| Compound | Symmetry | System | Method | Result |
|---|---|---|---|---|
| GeS2 | P-4m2 | - | TASK | calculated offset of the lowest direct gap above the band gap from the TASK meta-GGA 0.06 eV |
| MgSnVO3F3 | P2_1/c, #14 | - | DFT-r2SCAN | ρ_calc 4.85 g/cm^3; energy above the convex hull of competing phases 20 meV per atom; atomisation energy per atom 5.18 eV atom⁻¹ |
| Sc4As3 | I-43d, #220 | - | DFT-r2SCAN | modulus of rigidity 48 GPa; Young's modulus E 123 GPa |
| Ba4Cu3Si20 clathrate | - | (211) face | DFT-r2SCAN | specific surface energy 0.94 J/m^2 |
| SrPbLa2Ga2O8 | P2_1, #4 | - | DFT-r2SCAN | volume 15.1 Å³ per atom |
| K4BeSb2 | R-3m | - | r2SCAN+rVV10 | magnetic moment 0.00 μ_B/atom |
| Li2YScSe2S2 | R-3m | - | Meep, on r2SCAN with the gap of HSE06 | polarization contrast ratio of the wire grid at a wavelength of 193 nm 43.9 dB; wire grid polariser transmission at 193 nm 27 % |
| Na2FeO4 | Cmcm | - | r2SCAN+U | highest magnetic moment on any atom 1.40 μ_B; μ_0M_s 0.00 T; energy advantage of parallel spin alignment over the best alternative arrangement -3 meV per magnetic atom |